First-principles data

formula; symmetry; case; method; remark; result
W2C (tungsten carbide); P-31m; Cl_i diffusion, [001] direction, where diffusivity is lowest; PBEsol + harmonic transition-state theory on rescaled r2SCAN geometries and vibrations; "not checked against measurements; the barrier for three-dimensional diffusion is at rougher settings; most of the impurity would be trapped at vacancies, so a measured diffusivity would be lower; reaching this path from the most stable site may cost more"; "log₁₀ D (D in m²/s) at 100 °C -37.4; log₁₀ D (D in m²/s) at 400 °C -23.1; log₁₀ D (D in m²/s) at 800 °C -16.6; apparent activation energy of the diffusion coefficient at 400 °C 2.36 eV; log10 D0 (D0 in m²/s, T = 400 °C) -5.4"
NbB2; P6/mmm; O migration by the interstitial mechanism, in the fastest direction, within the (001) plane; RPBE + harmonic transition-state theory on rescaled r2SCAN geometries and vibrations; "not checked against measurements; the real crystal is probably full of vacancies, unlike this ideal one; most of the impurity would be trapped at vacancies, so a measured diffusivity would be lower"; "log₁₀ D (D in m²/s) at 100 °C -18.7; log₁₀ D (D in m²/s) at 400 °C -13.4; log₁₀ D (D in m²/s) at 800 °C -11.0; apparent activation energy of the diffusion coefficient at 400 °C 0.88 eV; log10 D0 (D0 in m²/s, T = 400 °C) -6.9"
added hydrogen atom in amorphous Ta75Si25; -; mean across supercells, quantum tunneling not included; r2SCAN + harmonic transition-state theory; "this method missed its lab check on diffusion barriers; for H in metallic glasses such barriers are mostly above the measured ones; a learned potential made the glass; may be off by several orders of magnitude"; "log₁₀(D/m² s⁻¹) at 25 °C -17.0; log₁₀(D/m² s⁻¹) at 100 °C -14.9; log₁₀(D/m² s⁻¹) at 400 °C -11.2"
added nitrogen atom in amorphous Ru80P20; -; mean across supercells, quantum tunneling not included; PBEsol + harmonic transition-state theory on rescaled r2SCAN geometries and vibrations; "not checked against measurements; for H in metallic glasses such barriers are mostly above the measured ones; a learned potential made the glass; may be off by several orders of magnitude"; "log₁₀(D/m² s⁻¹) at 25 °C -29.8; log₁₀(D/m² s⁻¹) at 100 °C -25.1; log₁₀(D/m² s⁻¹) at 400 °C -16.9"
WSi2 (tungsten silicide); I4/mmm; P_i diffusion, migration through the Si site with P kicking out its occupant, in the [001] direction of maximum diffusivity; r2SCAN + harmonic transition-state theory; "not checked against measurements; most of the impurity would be trapped at vacancies, so a measured diffusivity would be lower; reaching this path from the most stable site may cost more"; "log₁₀ D (D in m²/s) at 100 °C -22.3; log₁₀ D (D in m²/s) at 400 °C -15.1; log₁₀ D (D in m²/s) at 800 °C -11.6; apparent activation energy of the diffusion coefficient at 400 °C 1.21 eV; log10 D0 (D0 in m²/s, T = 400 °C) -6.0"
intermetallic Mo3Al; Pm-3n; P_i diffusion; r2SCAN+rVV10 + harmonic transition-state theory on rescaled r2SCAN geometries and vibrations; "not checked against measurements; most of the impurity would be trapped at vacancies, so a measured diffusivity would be lower"; "log₁₀ D (D in m²/s) at 100 °C -10.0; log₁₀ D (D in m²/s) at 400 °C -8.5; log₁₀ D (D in m²/s) at 800 °C -7.9; apparent activation energy of the diffusion coefficient at 400 °C 0.24 eV; log10 D0 (D0 in m²/s, T = 400 °C) -6.8"
intermetallic NbAl3; I4/mmm; B_i diffusion, along the fastest diffusion direction, nearly isotropic; PBEsol + harmonic transition-state theory on rescaled r2SCAN geometries and vibrations; not checked against measurements; "log₁₀ D (D in m²/s) at 100 °C -35.4; log₁₀ D (D in m²/s) at 400 °C -22.2; log₁₀ D (D in m²/s) at 800 °C -16.0; apparent activation energy of the diffusion coefficient at 400 °C 2.21 eV; log10 D0 (D0 in m²/s, T = 400 °C) -5.6"
WN (tungsten nitride); Pm-3m; Cl_i diffusion, host N pushed off its site and replaced by Cl in the relaxed initial state; r2SCAN+rVV10 + harmonic transition-state theory on rescaled r2SCAN geometries and vibrations; "not checked against measurements; the lowest interstitial has a host atom off its site, which may take a high barrier to reach; in the undisturbed crystal it would dissolve less, bind to vacancies much more strongly and perhaps move faster; one saddle of the network is mostly a move of host atoms, with an assumed prefactor; a lower path may have been missed"; "log₁₀ D (D in m²/s) at 100 °C -83.3; log₁₀ D (D in m²/s) at 400 °C -49.7; log₁₀ D (D in m²/s) at 800 °C -34.2; apparent activation energy of the diffusion coefficient at 400 °C 5.58 eV; log10 D0 (D0 in m²/s, T = 400 °C) -8.0"